First-principles data

Calculations on carbon on the silicon site adjacent to a substitutional nitrogen impurity at the carbon site (CSi–NC) in 3C-SiC (most stable geometry for each charge state) with DFT-HSE06 (remark: not checked against measurements) yield a lowest principal value of the force dipole tensor at defect charge q = +1, Fermi level at the top of the valence band (positive when it dilates the crystal) of -20.9 eV, an intermediate principal component of the defect elastic dipole in charge state +1, Fermi energy at the valence-band maximum, positive for a defect that expands the host of -20.9 eV and a highest principal component of the elastic dipole tensor, P_max (charge state +1, Fermi level at the valence band maximum, positive for expansion of the host) of 2.8 eV.
Calculations on a substitutional carbon impurity at the oxygen site adjacent to a substitutional yttrium impurity at the hafnium site (CO–YHf) in ferroelectric orthorhombic HfO2 (most stable geometry for each charge state) with DD-r²SCAN (remark: not checked against measurements) yield a lowest principal value of the force dipole tensor at defect charge q = -1, Fermi level at the top of the valence band (positive when it dilates the crystal) of 7.7 eV, an intermediate principal component of the defect elastic dipole in charge state -1, Fermi energy at the valence-band maximum, positive for a defect that expands the host of 13.0 eV and a highest principal component of the elastic dipole tensor, P_max (charge state -1, Fermi level at the valence band maximum, positive for expansion of the host) of 26.0 eV.
With DFT-HSE06, we obtain for arsenic at a substitutional site adjacent to beryllium at a substitutional site (AsC–BeC) in diamond (C) (most stable geometry for each charge state) a lowest principal value of the force dipole tensor at defect charge q = -1, Fermi level at the top of the valence band (positive when it dilates the crystal) of 36.4 eV, an intermediate principal component of the defect elastic dipole in charge state -1, Fermi energy at the valence-band maximum, positive for a defect that expands the host of 42.4 eV and a highest principal component of the elastic dipole tensor, P_max (charge state -1, Fermi level at the valence band maximum, positive for expansion of the host) of 42.4 eV.
Calculations on a substitutional hafnium impurity at the aluminum site adjacent to an oxygen interstitial (Hf_Al–O_i) in alpha-Al2O3 [#167] (most stable geometry for each charge state) with DFT-HSE06 (remark: not checked against measurements) yield a lowest principal value of the force dipole tensor at defect charge q = -1, Fermi level at the top of the valence band (positive when it dilates the crystal) of 18.4 eV, an intermediate principal component of the defect elastic dipole in charge state -1, Fermi energy at the valence-band maximum, positive for a defect that expands the host of 32.5 eV and a highest principal component of the elastic dipole tensor, P_max (charge state -1, Fermi level at the valence band maximum, positive for expansion of the host) of 38.0 eV.
With DD-r²SCAN, we obtain for a substitutional beryllium impurity at the aluminum site adjacent to a substitutional zirconium impurity at the aluminum site (BeAl–ZrAl) in wurtzite AlN (most stable geometry for each charge state) (remark: not checked against measurements) a lowest principal value of the force dipole tensor at defect charge q = -1, Fermi level at the top of the valence band (positive when it dilates the crystal) of -4.0 eV, an intermediate principal component of the defect elastic dipole in charge state -1, Fermi energy at the valence-band maximum, positive for a defect that expands the host of 12.7 eV and a highest principal component of the elastic dipole tensor, P_max (charge state -1, Fermi level at the valence band maximum, positive for expansion of the host) of 17.4 eV.
Calculations on a substitutional zinc impurity at the gallium site adjacent to a substitutional zinc impurity at the gallium site (ZnGa–ZnGa) in wurtzite GaN (most stable geometry for each charge state) with DD-r²SCAN (remark: the pair may not be bound; not checked against measurements) yield a lowest principal value of the force dipole tensor at defect charge q = -2, Fermi level at the top of the valence band (positive when it dilates the crystal) of 4.0 eV, an intermediate principal component of the defect elastic dipole in charge state -2, Fermi energy at the valence-band maximum, positive for a defect that expands the host of 4.3 eV and a highest principal component of the elastic dipole tensor, P_max (charge state -2, Fermi level at the valence band maximum, positive for expansion of the host) of 9.4 eV.
Calculations on Al on Ge's site next to Si on Ge's site in rutile GeO2 [P42/mnm] (in its lowest form at each charge) with DFT-HSE06 (remark: the supercell may bias an open shell's anisotropy; not checked against measurements) yield a P_min (q = 0), lowest principal value of the elastic dipole tensor P_ij (P > 0 for expansion) of -9.8 eV, an intermediate eigenvalue of the elastic dipole tensor in charge state 0 (positive for lattice expansion) of -6.7 eV and a P_1 in the 0 charge state (elastic dipole principal values ordered P_1 ≥ P_2 ≥ P_3, positive for dilatation of the crystal) of -4.0 eV.
With DFT-r2SCAN, we obtain for the antimony–vacancy pair (SbSi–VSi) in diamond cubic Si (most stable geometry for each charge state) (remark: the spin is unsure) a lowest principal value of the force dipole tensor at defect charge q = -1, Fermi level at the top of the valence band (positive when it dilates the crystal) of -21.6 eV, an intermediate principal component of the defect elastic dipole in charge state -1, Fermi energy at the valence-band maximum, positive for a defect that expands the host of 0.9 eV and a highest principal component of the elastic dipole tensor, P_max (charge state -1, Fermi level at the valence band maximum, positive for expansion of the host) of 0.9 eV.
Calculations on a substitutional nitrogen impurity at the oxygen site adjacent to a substitutional zinc impurity at the gallium site (NO–ZnGa) in beta-Ga2O3 (most stable geometry for each charge state) with DFT-r2SCAN (remark: the pair may not be bound; not checked against measurements) yield a lowest principal value of the force dipole tensor at defect charge q = -2, Fermi level at the top of the valence band (positive when it dilates the crystal) of 8.3 eV, an intermediate principal component of the defect elastic dipole in charge state -2, Fermi energy at the valence-band maximum, positive for a defect that expands the host of 10.6 eV and a highest principal component of the elastic dipole tensor, P_max (charge state -2, Fermi level at the valence band maximum, positive for expansion of the host) of 10.8 eV.